{"compound": "MgCd3ZnS3Se2", "space_group": "Cm", "system": "Cm order with 42% unlike pairs", "method": "SevenNet-0 (machine-learned potential)", "total energy with respect to the Cm configuration with 37% unlike-atom pairs [meV atom⁻¹]": -13.58}
{"compound": "triclinic InAl₂B₂As₅", "space_group": "No. 1", "system": "ordered, space group P1, 63% unlike pairs", "method": "MS-PBEl", "remark": "doubtful: it includes the strain energy of another functional's geometry", "total energy with respect to the Cm configuration with 37% unlike-atom pairs [meV atom⁻¹]": -21.86}